Simulation summary

the first TS of Ta-O cleavage (Ta2O5 cluster model TaO(OH)2-OTaO(OH)2, etching species F⁻, aqueous) (6 further explicit waters, etchant at 1 mol/L, a path on which the metal first binds the new group; at this point: Ta-F forms) was studied in B3LYP-D4/C-PCM, where its length of the Ta–O bond to the leaving group equals 1.973 Å, its magnitude of the imaginary vibrational frequency equals 82 cm^-1, its length of the forming Ta–F bond equals 3.125 Å and its angle of the bond being formed to the leaving-group bond equals 70 degrees.